DFT results

PBEsol gives Pd₃Pt₅Se₈ [P1, #1] a ΔH_mix relative to PdSe (P42/m) and PtSe (P42/m) of -3.260 meV per atom.